Computed values

germanium-I; r2SCANh; net magnetic moment μ 0.00 Bohr magnetons per atom
Ga2TiO5 (space group P21/c, no. 14); HSE06; net magnetic moment μ 0.00 Bohr magnetons per atom
HfZrI8 (space group P2, no. 3); r2SCAN; net magnetic moment μ 0.00 Bohr magnetons per atom
Mg2FeTi3N6 (space group Imma, no. 74); r2SCAN; formation energy -1.35 eV per atom
NiAg27Al4 (space group Pm-3m); r2SCAN; net magnetic moment μ 0.00 Bohr magnetons per atom
KBa6CaBi3Te3 (space group R3); HSE06; calculated VBM–CBM gap 1.69 eV
CdGa2P4H4 (space group I-4, no. 82); HSE06; net magnetic moment μ 0.00 Bohr magnetons per atom
La2Pt2O7 (space group Fd-3m, no. 227), ion: O, by: vacancy, directions: 1; a learned potential (on structures that it relaxed and DFT didn't); Em(V_O) along the lowest-barrier path (MLIP) 1.49 eV
(010)-oriented MgAlBO4 surface (space group Pnma, no. 62); r2SCAN+rVV10; specific surface energy 1.71 J/m^2
Ca12Ga11Si12AsN36 (space group P1, no. 1); HSE06; calculated VBM–CBM gap 3.64 eV
(130)-oriented Sr2MnCu2N surface (space group Cmmm, no. 65); r2SCAN; specific surface energy 0.81 J/m^2
PtSnO4 (space group Pnma, no. 62); r2SCAN+rVV10; average volume per atom 11.7 Å³ per atom
Rb2Hf4Zr2C3O6 (space group P21/c); r2SCAN; average volume per atom 15.2 Å³ per atom
Sc3C2 (space group P2/m, no. 10); r2SCAN; bulk modulus B 101 GPa
Ba5AuTa24O66 (space group C2, no. 5); HSE06; calculated VBM–CBM gap 2.10 eV
perovskite yttrium orthoferrite; r2SCAN+U; formation energy -2.87 eV per atom
Zr7C6 (space group R-3m, no. 166); r2SCAN; average volume per atom 14.1 Å³ per atom
Fe10Pt17Al3 (space group P-1, no. 2); r2SCAN; crystallographic density Dx 15.36 g/cm^3; atomisation energy per atom 5.59 eV per atom; DOS at the Fermi level 0.49 per eV per atom
La4Cu3RhO12 (space group P21/c); r2SCAN; crystallographic density Dx 7.26 g/cm^3; energy above the convex hull of competing phases 8 meV per atom; atomisation energy per atom 5.64 eV per atom
Sc5Te4Se4 (space group P2/m); r2SCAN+rVV10; bulk modulus B 35 GPa
Zr3SnO7 (space group Pmmn, no. 59); r2SCAN; bulk modulus B 90 GPa
Sr3Y8CrF32 (space group Cm, no. 8); r2SCAN0; average volume per atom 13.3 Å³ per atom
disilicon dinitride oxide (space group Cmc21, no. 36); DD-RSH-CAM; calculated lowest direct band-to-band transition energy minus band gap in DD-RSH-CAM 0.00 eV
Rb4U5O15 (space group P4/mmm); HSE06; calculated VBM–CBM gap 2.98 eV
Bi2Ge2O7 (space group Fd-3m, no. 227); r2SCAN; formation energy -1.53 eV per atom
(10-11)-oriented manganese monogermanide surface (space group P63/mmc, no. 194); r2SCAN; work function 4.18 eV
Ag2BeSnS4 (space group I-4, no. 82); HSE06; calculated VBM–CBM gap 2.08 eV
RbSi2P3 (space group C2/c, no. 15); r2SCAN; average volume per atom 23.5 Å³ per atom
Rh2InAl (space group P4/mmm), (001) surface; RPBE; Ead of O using RPBE 1.12 eV; *CO adsorption energy ΔE from RPBE -0.34 eV; E_ads(O) − E_ads(CO) (RPBE) 1.46 eV
HoGeTe3 (space group R-3); r2SCAN+rVV10; bulk modulus B 24 GPa
SnSb2O3(TeO3) (space group C2/m, no. 12); r2SCAN; formation energy -1.29 eV per atom
Cs3Ga13As10 (space group R-3, no. 148); r2SCAN, with faces that a learned potential relaxed and DFT didn't; E_form of a 5 nm particle from MLFF-relaxed slabs not re-relaxed in DFT -0.279 eV per atom